| Crystal | Symmetry | Case | Theory | Remark | Result |
|---|---|---|---|---|---|
| Ti₂Co₂Pd | P4/mbm, tetragonal | - | EAM (force field) | - | lowest zone-centre optic mode frequency (negative when imaginary) -49.01 cm⁻¹ |
| La₂TaN₃O | Immm, orthorhombic | neutral Ta-site vacancy, 35-atom cell, chemical potentials of the pure elements | HSE06 | doubtful: it includes the strain energy of another functional's geometry | formation energy E_f 12.31 eV |
| ordered Zn₀.₅Cd₀.₅S₀.₂₅Te₀.₇₅ | Cmm2, orthorhombic | - | PBEsol | - | Cd₄STe₃–Zn₄STe₃ mixing energy (P-43m endmembers as reference) 10.43 meV/atom |
| VGa₂O₄ | Imma, orthorhombic | Hf at the vanadium position, sublattice concentration 1/4 | PBEsol+DMFT | - | highest long-lived on-site d-electron moment in the paramagnetic (PM) phase 2.910 μ_B; maximum instantaneous local moment of a d shell 2.994 μ_B |
| Sc₂₅Cd₂N₂₇ | I4/mmm, tetragonal | middle impurity pair | HSE06 | - | electronic DOS in a window of about ±0.4 eV centered on the Fermi energy 0.145 states/eV per atom |
| BaLaSi2 | Cmcm | (100) surface, 6.8 Å film | HSE06 | - | computed E_g 0.00 eV |
| Sr2CaTaO6 | C2/m | - | TPSS | doubtful: it includes the strain energy of another functional's geometry | ΔE_f -2.82 eV atom⁻¹ |
| Ag₆SnSb | P4/mmm, tetragonal | neutral Sb-site vacancy, 32-atom cell, chemical potentials of the pure elements | SCAN+rVV10 | doubtful: it includes the strain energy of another functional's geometry | formation energy E_f 1.29 eV |
| MnFeAs | F-43m, cubic | - | PET-OMat-S (machine-learned potential) | - | bulk modulus B 175 GPa |
| chalcopyrite ZnSnP2 | I-42d | Sc substituting for Zn, 1 in 10 | PBEsol | - | substitutional energy -0.15 eV |
| PuSb₂ (110) | Cmce, orthorhombic | film thickness 4.3 Å | PBEsol+SOC | - | net magnetization 1.57 μ_B/atom |
| Co₂PdPt | P-1, triclinic | - | r2SCAN | - | electronic DOS in a window of about ±0.4 eV centered on the Fermi energy 0.799 states/eV per atom; degree of spin polarisation around E_F -70.10 %; maximum local spin moment 2.144 μ_B |
| ZrCuAl | P-6m2 | neutral Cu-on-Al antisite, 36-atom cell | r2SCAN | - | mean outward relaxation of the nearest neighbours around the defect 0.031 Å; largest displacement of a host atom 0.112 Å |
| LaAu2In | P63/mmc | (10-10) surface, 12.5 Å film | AM05 | - | electronic DOS in a window of about ±0.2 eV centered on the Fermi energy 0.636 states/eV per atom |
| CoGa2 | Cmcm | (001) surface, 6.9 Å film | HSE06 | doubtful: it includes the strain energy of another functional's geometry | specific surface energy 1.40 J/m² |
| RhZn | - | (110) film, about 10 Å thick | OFR2 | - | computed E_g 0.00 eV |
| BeZn₂SeTe₂ (11-20) | P3m1, trigonal | film thickness 6.1 Å | HISS | - | electron affinity χ 3.52 eV |
| ordered In₀.₅Ga₀.₅N | - | slab model of the (100) surface, approximately 8 Å in thickness, {11-20}-oriented in the parent hexagonal frame, yttrium in place of the outermost indium | HISS | - | computed E_g 2.55 eV |
| SrHOBr | P6₃mc, hexagonal | Cl at the O position, sublattice concentration 1/8 | PBE0 | - | computed largest energy gap near the Fermi level 3.855 eV; computed HOMO-LUMO gap 3.855 eV; total spin magnetic moment of the cell 1 μ_B |
| B19 TiAu | Pmma | (100) surface, 18.4 Å film | r2SCAN | - | specific surface energy 1.65 J/m² |
| Ir5Al6 | Immm | - | PBEsol | - | electronic DOS in a window of about ±0.4 eV centered on the Fermi energy 0.260 states/eV per atom; Hill-averaged shear modulus G_H 110.7 GPa; polycrystalline Young's modulus (Hill) 282.9 GPa; Poisson's ratio (Voigt–Reuss–Hill average) 0.277; speed of sound (longitudinal, polycrystalline) 5.487 km/s; transverse acoustic velocity v_T in polycrystalline form 3.045 km/s |
| CoCu₅Sn₆ (11-20) | R-3, rhombohedral | film thickness 10.6 Å | r2SCAN | - | avg. NN distance r_NN 2.530 Å; distance between the top and bottom atomic planes of the slab 9.283 Å; shortest nearest-neighbor distance 2.476 Å |
| pyrochlore-type In₂Si₂O₇ | - | Ga at the Si position, sublattice concentration 1/8 | r2SCAN+D3(BJ)-ATM | - | substitutional energy 4.70 eV |
| TaCu3Zn2 | P4/mmm | neutral Zn vacancy, 24-atom cell, from the pure elements | SG4 | doubtful: it includes the strain energy of another functional's geometry | formation energy E_f 1.75 eV |